DFT results

[vdW-DF-cx] tetragonal intermetallic FeZn in P4/mmm, tetragonal: mean density of states in a window of roughly ±0.2 eV centred on E_F = 0.493 states/eV per atom, average Fermi velocity = 4.638 10⁵ m/s, degree of spin polarisation around E_F = -36.36 %, largest single-site spin moment (m_max) = 2.339 Bohr magnetons
[DFT (r2SCAN)] A15 Cr3Rh in Pm-3n, +4.5% shear strain between [110] and [001]: mean density of states in a window of roughly ±0.2 eV centred on E_F = 1.502 states/eV per atom, energy relative to the unstrained structure = 6.108 meV per atom, shearing stress = 3.462 GPa
[GFN1-xTB (tight binding)] rhombohedral CPbSi8 in R3m, rhombohedral: mean density of states in a window of roughly ±0.2 eV centred on E_F = 0.371 states/eV per atom
[AM05] tetragonal intermetallic Zr2Ir2Zn in P4/mbm, tetragonal: mean density of states in a window of roughly ±0.2 eV centred on E_F = 0.820 states/eV per atom